DFT results

## Cs2Li14Pb3O14 [Immm]
HSE06 results
electronic part of the relative permittivity (ε_el): 3.47
index of refraction: 1.86
birefringence: 0.070
reflectance in the transparent region below the gap: 0.091
electronic polarizability volume: 40.8 Å³ per formula unit

## GaGeF5 [Immm, #71]
r2SCAN results
remark: has imaginary modes
electronic part of the relative permittivity (ε_el): 2.66
index of refraction: 1.63
birefringence: 0.069
reflectance in the transparent region below the gap: 0.058
electronic polarizability volume: 8.44 Å³ per formula unit
max. polar LO freq.: 616 cm-1

## C4H10Hg2O6P2 [P21/c, #14]
HSE06 results
electronic part of the relative permittivity (ε_el): 3.03
index of refraction: 1.74
birefringence: 0.159
reflectance in the transparent region below the gap: 0.073
electronic polarizability volume: 23.7 Å³ per formula unit

## CsVOF4 [Pnma, #62]
HSE06 results
electronic part of the relative permittivity (ε_el): 2.33
index of refraction: 1.53
birefringence: 0.021
reflectance in the transparent region below the gap: 0.043
electronic polarizability volume: 8.90 Å³ per formula unit

## Na3OsH7 [P42/mnm]
HSE06 results
electronic part of the relative permittivity (ε_el): 3.08
index of refraction: 1.76
birefringence: 0.014
reflectance in the transparent region below the gap: 0.075
electronic polarizability volume: 11.6 Å³ per formula unit

## γ-MnS [P63mc, #186]
r2SCAN and HSE06 results
electronic part of the relative permittivity (ε_el): 5.02
ionic permittivity: 2.59
index of refraction: 2.24
birefringence: 0.026
reflectance in the transparent region below the gap: 0.147
electronic polarizability volume: 5.85 Å³ per formula unit
measured: electronic permittivity 6 (γ), refractive index 2.45 (wurtzite, at 589 nm, mean over directions)

## Mg2In2Te5 [P-3m1, #164]
r2SCAN and r2SCAN+rVV10 results
electronic part of the relative permittivity (ε_el): 8.05
ionic permittivity: 7.09
index of refraction: 2.84
birefringence: 0.169
reflectance in the transparent region below the gap: 0.229
electronic polarizability volume: 48.6 Å³ per formula unit

## Ba4SbAsO [Cmcm, #63]
r2SCAN and r2SCAN+rVV10 results
remark: has imaginary modes
electronic part of the relative permittivity (ε_el): 7.82
index of refraction: 2.80
birefringence: 0.080
reflectance in the transparent region below the gap: 0.224
electronic polarizability volume: 39.8 Å³ per formula unit
max. polar LO freq.: 278 cm-1

## FeTaNbO6 [P42nm, #102]
r2SCAN+U and HSE06 results
remark: has imaginary modes
electronic part of the relative permittivity (ε_el): 5.25
index of refraction: 2.29
birefringence: 0.118
reflectance in the transparent region below the gap: 0.154
electronic polarizability volume: 14.6 Å³ per formula unit
max. polar LO freq.: 858 cm-1

## NbN2F5 [Imm2]
HSE06 results
electronic part of the relative permittivity (ε_el): 2.03
index of refraction: 1.42
birefringence: 0.060
reflectance in the transparent region below the gap: 0.031
electronic polarizability volume: 7.81 Å³ per formula unit

## MgNi4O8 [R-3m, #166]
r2SCAN+U and HSE06 results
electronic part of the relative permittivity (ε_el): 6.67
ionic permittivity: 3.41
index of refraction: 2.58
birefringence: 0.868
reflectance in the transparent region below the gap: 0.195
electronic polarizability volume: 20.9 Å³ per formula unit

## NiCoP4O12 [C2/c]
r2SCAN+U and HSE06 results
electronic part of the relative permittivity (ε_el): 2.69
ionic permittivity: 2.94
index of refraction: 1.64
birefringence: 0.021
reflectance in the transparent region below the gap: 0.059
electronic polarizability volume: 18.2 Å³ per formula unit

## YAlS3 [Pnma]
HSE06 results
electronic part of the relative permittivity (ε_el): 6.60
index of refraction: 2.57
birefringence: 0.056
reflectance in the transparent region below the gap: 0.193
electronic polarizability volume: 14.9 Å³ per formula unit

## LaCuMgSe3 [P21/m, #11]
HSE06 results
electronic part of the relative permittivity (ε_el): 7.08
index of refraction: 2.66
birefringence: 0.202
reflectance in the transparent region below the gap: 0.206
electronic polarizability volume: 22.1 Å³ per formula unit

## Bi2NbO5F [Pca21, #29]
HSE06 results
electronic part of the relative permittivity (ε_el): 5.20
index of refraction: 2.28
birefringence: 0.177
reflectance in the transparent region below the gap: 0.152
electronic polarizability volume: 17.1 Å³ per formula unit

## GaTaO4 [C2/m]
HSE06 results
electronic part of the relative permittivity (ε_el): 3.75
index of refraction: 1.94
birefringence: 0.066
reflectance in the transparent region below the gap: 0.102
electronic polarizability volume: 8.51 Å³ per formula unit

## C3H3CsN2O3S [P21/c]
HSE06 results
electronic part of the relative permittivity (ε_el): 2.51
index of refraction: 1.58
birefringence: 0.069
reflectance in the transparent region below the gap: 0.051
electronic polarizability volume: 13.5 Å³ per formula unit

## GaAl3O6 [P-1, #2]
HSE06 results
electronic part of the relative permittivity (ε_el): 3.09
index of refraction: 1.76
birefringence: 0.019
reflectance in the transparent region below the gap: 0.076
electronic polarizability volume: 9.41 Å³ per formula unit

## TmCrTeO6 [P-31c]
HSE06 results
electronic part of the relative permittivity (ε_el): 3.82
index of refraction: 1.95
birefringence: 0.161
reflectance in the transparent region below the gap: 0.104
electronic polarizability volume: 12.4 Å³ per formula unit

## Hg2Sb2O7 pyrochlore
HSE06 results
electronic part of the relative permittivity (ε_el): 4.54
index of refraction: 2.13
birefringence: 0.000
reflectance in the transparent region below the gap: 0.130
electronic polarizability volume: 18.1 Å³ per formula unit

## Ba3AlS4Br [Pnma, #62]
HSE06 results
electronic part of the relative permittivity (ε_el): 4.35
index of refraction: 2.09
birefringence: 0.033
reflectance in the transparent region below the gap: 0.124
electronic polarizability volume: 31.7 Å³ per formula unit

## Na3NiH5 [Cmcm, #63]
HSE06 results
electronic part of the relative permittivity (ε_el): 4.07
index of refraction: 2.02
birefringence: 0.153
reflectance in the transparent region below the gap: 0.114
electronic polarizability volume: 11.6 Å³ per formula unit

## Mg6NiFeO8 [Pmmm, #47]
HSE06 results
electronic part of the relative permittivity (ε_el): 3.51
index of refraction: 1.87
birefringence: 0.008
reflectance in the transparent region below the gap: 0.092
electronic polarizability volume: 16.3 Å³ per formula unit

## Mn2CrO4 [C2/c, #15]
r2SCAN+U and HSE06 results
electronic part of the relative permittivity (ε_el): 4.67
ionic permittivity: 5.46
index of refraction: 2.16
birefringence: 0.158
reflectance in the transparent region below the gap: 0.135
electronic polarizability volume: 10.1 Å³ per formula unit